{"formula": "hexagonal NaCuSe", "sg": "P63/mmc", "xc": "PET-OMAD-S (machine-learned potential)", "VRH shear modulus G [GPa]": 21.85, "polycrystalline Young's modulus (Hill) [GPa]": 55.80, "elastic constant C11 [GPa]": 122.9, "elastic constant C12 [GPa]": 58.34, "elastic constant C13 [GPa]": 15.40, "elastic constant C33 [GPa]": 36.97}
{"formula": "Ca3Cu2Hg2P4", "sg": "P-3m1", "xc": "PBEsol", "VRH shear modulus G [GPa]": 36.58, "polycrystalline Young's modulus (Hill) [GPa]": 93.46, "elastic constant C11 [GPa]": 153.2, "elastic constant C12 [GPa]": 48.87, "elastic constant C13 [GPa]": 39.79, "elastic constant C33 [GPa]": 90.02}
{"formula": "tetragonal HfFePd6", "sg": "P4/mmm", "xc": "PET-OMat-S (machine-learned potential)", "remark": "not the ground state", "VRH shear modulus G [GPa]": 74.56, "polycrystalline Young's modulus (Hill) [GPa]": 194.7, "elastic constant C11 [GPa]": 235.5, "elastic constant C12 [GPa]": 136.1, "elastic constant C13 [GPa]": 133.5, "elastic constant C33 [GPa]": 225.3}
{"formula": "rhombohedral Cr2AlC", "sg": "R3m", "xc": "MACE-MPA-0 (machine-learned potential)", "VRH shear modulus G [GPa]": 100.2, "polycrystalline Young's modulus (Hill) [GPa]": 252.1, "elastic constant C11 [GPa]": 315.5, "elastic constant C12 [GPa]": 101.8, "elastic constant C13 [GPa]": 108.9, "elastic constant C33 [GPa]": 290.7, "measured": "Cr2AlC (211 MAX phase, P63/mmc): shear modulus = 116 GPa; Cr2AlC (P63/mmc): Young's modulus = 285 GPa (ceramic)"}